1. CsMnBr$_{3}$ [P6$_{3}$/mmc], bands: r2scan: constrained RPA (on r2SCAN's bands without spin) constrained-RPA on-site interaction U for the frontier d manifold 4.6 eV, on-site exchange interaction J of the frontier d bands in the constrained random-phase approximation 0.50 eV, correlation strength U/W of the frontier d bands from constrained RPA 1.79, energy cost of moving an electron between two ions divided by the hopping broadening of its orbitals 6.59
2. CaAlSiN$_{3}$ [Cc]: HSE06 calculated bandgap 4.7 eV [expt.: CaAlSiN3 (Cmc21): optical gap 5.3 eV (powder, absorption edge, approximate, diffuse reflection)]
3. Li2NiTiO4 [P2/m]: r2SCAN+U maximum on-site magnetic moment 1.67 μB, magnetisation μ$_{0M}$ 0.00 T, energetic preference for ferromagnetism over the lowest-lying alternative ordering -4 meV per magnetic atom
4. La$_{2}$Pd$_{3}$Cu$_{14}$ [R$\bar{3}$m]: r2SCAN V/N 15 Å^3/atom
5. Ga$_{2}$ZrTe$_{4}$ [P$\bar{3}$m1]: HSE06 calculated minimum direct energy gap 0.91 eV
6. K$_{4}$TiS$_{4}$ [P$\bar{4}$2$_{1}$c], spin polarisation off: PBE formation energy from the elements -1.3 eV/atom
7. CrCoBe$_{4}$ [F$\bar{4}$3m]: r2SCAN maximum on-site magnetic moment 2.51 μB, magnetisation μ$_{0M}$ 0.67 T, abs((N_↑ − N_↓)/(N_↑ + N_↓)) at E$_{F}$ 80 %, energetic preference for ferromagnetism over the lowest-lying alternative ordering 149 meV per magnetic atom
8. RbPbF3 [P21/c]: r2SCAN formation energy from the elements -2.7 eV/atom
9. LaEuTi$_{2}$O$_{6}$ [Imm2]: r2SCAN (remark: the magnetic order is undecided) maximum on-site magnetic moment 6.63 μB, magnetisation μ$_{0M}$ 0.64 T, abs((N_↑ − N_↓)/(N_↑ + N_↓)) at E$_{F}$ 4 %, energetic preference for ferromagnetism over the lowest-lying alternative ordering 3 meV per magnetic atom
10. HfZr$_{2}$O$_{6}$ [P4$_{2}$/nmc]: HSE06 calculated bandgap 5.8 eV
11. TaFeRu$_{2}$ [Fm$\bar{3}$m]: PBE maximum on-site magnetic moment 3.23 μB, magnetisation μ$_{0M}$ 0.91 T, abs((N_↑ − N_↓)/(N_↑ + N_↓)) at E$_{F}$ 33 %, energetic preference for ferromagnetism over the lowest-lying alternative ordering 31 meV per magnetic atom
12. NeFeF$_{3}$ [Pm$\bar{3}$m]: PBEsol W (frontier d-orbital bandwidth) 3.40 eV, t$_{max}$ (frontier d bands) 0.457 eV, spread in frontier d-orbital energies ε$_{d}$ 1.21 eV
13. TiRu$_{2}$Os$_{3}$Al$_{4}$ [P4/mmm]: r2SCAN crystallographic density D$_{x}$ 11.31 g/cm^3, energy above the convex hull of competing phases 17 meV atom⁻¹, cohesive energy 6.23 eV/atom, DOS(E$_{F}$) 0.62 per eV per atom
14. zircon-type ThSiO$_{4}$: r2SCAN+rVV10 formation energy from the elements -3.7 eV/atom [expt.: formation enthalpy -2117.5 kJ/mol (thorite, 298.15 K)]
15. Cu2MgTe2 [P-3m1]: r2SCAN magnetic moment 0.0 μ_B/atom
16. BaCuSc(CN$_{2}$)$_{3}$ [P6$_{3}$]: r2SCANh magnetic moment 0.0 μ_B/atom
17. CdMnO$_{2}$ [I$\bar{4}$2d]: r2SCAN+U crystallographic density D$_{x}$ 5.62 g/cm^3, energy above the convex hull of competing phases 57 meV atom⁻¹
18. GeSb$_{4}$Te$_{4}$ [P$\bar{3}$m1]: r2SCAN+D4 crystallographic density D$_{x}$ 6.35 g/cm^3, energy above the convex hull of competing phases 25 meV atom⁻¹, DOS(E$_{F}$) 0.03 per eV per atom [expt.: GeSb4Te4 (trigonal): density 6.507 g/cm³ (calculated from X-ray cell)]
19. SrMg(CO$_{3}$)$_{2}$ [R$\bar{3}$c]: r2SCAN V/N 11 Å^3/atom
20. 2H-WS$_{2}$: r2SCAN bulk modulus K 44 GPa [expt.: bulk modulus 61 GPa]
21. P$_{4}$S$_{5}$ [P1]: r2SCAN+D4 formation energy from the elements -0.2 eV/atom [expt.: P4S5 (P21): formation enthalpy -72.8 kcal/mol (298 K)]
22. Li$_{4}$Ni$_{3}$AlO$_{8}$ [C2/m]: r2SCAN magnetic moment 0.2 μ_B/atom
23. AgMnF₃ (silver manganese fluoride) [Pm3̄m]: HSE06 maximum on-site magnetic moment 4.22 μB, magnetisation μ$_{0M}$ 0.00 T, energetic preference for ferromagnetism over the lowest-lying alternative ordering -38 meV per magnetic atom
24. LiNiF$_{4}$ [P2]: r2SCAN+U V/N 10 Å^3/atom